Calculated properties

According to HSEsol, Sc6As4TeS [C2/m] (+2% uniaxial strain along [001], other dimensions held) has a calculated VBM–CBM gap of 0.0 eV. At the DFT-HSE06 level, Bi1 Cd1 P1 Sr2 [Cmc2_1, orthorhombic] (fixed Ca2CdPBi cell) shows a calculated VBM–CBM gap of 0.7 eV. At the BEEF-vdW level, Cu3AuZn [C2/c] shows a calculated VBM–CBM gap of 0.0 eV. At the HSE06+D3 level, C22H14N2 [P2_1/c, monoclinic] shows a calculated VBM–CBM gap of 2.9 eV. According to DFT-HSE06, Cd1 Li2 Si1 Te4 [I-42m, tetragonal] (-2.25% axial strain in the [001] direction) has a calculated VBM–CBM gap of 2.1 eV. At the DFT-HSE06 level, Al1 Ga1 N4 Sc2 [Pm, monoclinic] (10 GPa) shows a calculated VBM–CBM gap of 2.9 eV. According to M06-SX, Nb1 Se8 Sn2 Ti1 [P3m1, trigonal] (biaxially strained by -3% in the (0001) plane) has a calculated VBM–CBM gap of 0.0 eV. According to WC, PbBr2 [Pnma] (on the lattice of PbCl2) has a calculated VBM–CBM gap of 2.8 eV. According to DFT-HSE06, σ-Ta2Al [P42/mnm] (+3.6% biaxial strain in the (110) plane) has a calculated VBM–CBM gap of 0.0 eV. As measured, unstrained Ta2Al (P42/mnm) has a band gap of 0 eV (metallic, no gap). According to r²SCAN+SOC, Au8 Zn3 [C2/m, monoclinic] has a calculated VBM–CBM gap of 0.0 eV. According to mTASK, C14H20MnN2O10 [P-1, triclinic] has a calculated VBM–CBM gap of 3.3 eV. At the HSE06+D3 level, C10H6O6 [C2/c, monoclinic] shows a calculated VBM–CBM gap of 3.5 eV. According to HSEsol, K2CaTiSe4 [P2/m] has a calculated VBM–CBM gap of 0.9 eV. At the AM05 level, Mg2Cu3SbO6 [R-3c] shows a calculated VBM–CBM gap of 1.2 eV. At the DFT-HSE06 level, Ca1 O1 S1 [Imm2, orthorhombic] shows a calculated VBM–CBM gap of 2.7 eV. According to r²SCAN+rVV10+SOC, C12H12N2Te2 [P-1] (+2.4% uniaxial strain along [001]) has a calculated VBM–CBM gap of 1.5 eV.